{"formula": "rhombohedral barium hexafluoronickelate(IV)", "sg": "R-3m", "xc": "DFT (LDA)", "m_e* [m₀]": 1.76}
{"formula": "trigonal Ti2TaV3C4", "sg": "P-3m1", "case": "external pressure of 16 GPa", "xc": "DFT-r2SCAN", "atomic volume [A^3/atom]": 11}